First-principles data

Ba8Hf7TiO24 (space group Pm-3m)
functional: r2SCAN, of the electrons alone, at long wavelengths
birefringence δ: 0.000
index of refraction (n): 2.122

filled skutterudite EuFe₄P₁₂
functional: DFT (r2SCAN)
crystal density: 5.25 g/cm^3
energy relative to the most stable decomposition products: -12 meV/atom
cohesive energy: 4.14 eV per atom
electronic density of states at the Fermi level N(E_F): 0.22 per eV per atom